Computed values

PBEsol run on Ag2Co5Cu (No. 65) finished: density = 9.837 g/cm³, mean distance to the nearest neighbour = 2.524 Å, lattice constant a = 5.099 Å, lattice constant b = 7.451 Å, lattice constant c = 5.100 Å, mean distance from the Ag site to its 12 nearest neighbours = 2.578 Å